Simulation summary

PdTa [#129], +1.6% [100] uniaxial strain, lateral dimensions fixed; EAM (force field) (remark: without LO-TO splitting); ω<sub>max</sub>(Γ): 156 1/cm
orthorhombic CuGeO<sub>3</sub>; PBEsol+D3(BJ) (remark: not the ground state); largest atomic spin magnetic moment: 0.584 Bohr magnetons